Computed values

formula	space group	system	functional	remark	result
LuFrS2	P6_3/mmc	-	PET-MAD-S 1.6+D3(BJ) (machine-learned potential)	-	volume per atom 28.2 Å3/atom
V2IrC	R-3m	-	PET-OMat-S (machine-learned potential)	-	volume per atom 11.6 Å3/atom
Sn8PtZn3	Pm-3m	-	SevenNet-l3i5 (machine-learned potential)	without LO-TO splitting	top zone-centre optical mode 139 cm⁻¹
InBiSb2S6	Cm	-	r2SCAN+D3(BJ)	-	cell length a 18.64 Å; b-axis lattice constant 3.879 Å; unit cell dimension c 6.830 Å; ρ 5.143 g/cm³; average distance from each atom to its closest neighbor 2.613 Å; conventional unit cell angle β 96.73 degrees
AlNiSc2	Pmm2	-	hybrid DFT (HSE06)	-	volume per atom 17.9 Å3/atom
hcp Mg	P63/mmc	-3.6% uniaxial strain along [11-20]	AM05	-	DOS near EF (about ±0.2 eV) 0.396 states/eV per atom; Fermi-surface average of vF 9.358 10⁵ m/s; Drude ħω_p (rms average over x, y and z) 7.572 eV; ⟨ρλ⟩ (orientational average) 9.947 10⁻¹⁶ Ω m²; applied uniaxial stress (σ > 0 for tension) -1.894 GPa
EuGe2-type barium disilicide	-	+0.75% biaxial strain in the (0001) plane	DFT (r2SCAN)	-	ρ(300 K) 33.2 μΩ cm
Pt3Se4Te2	P3m1	+1.6% uniaxial strain along [11-20]	r2SCAN+rVV10	-	DOS near EF (about ±0.2 eV) 0.299 states/eV per atom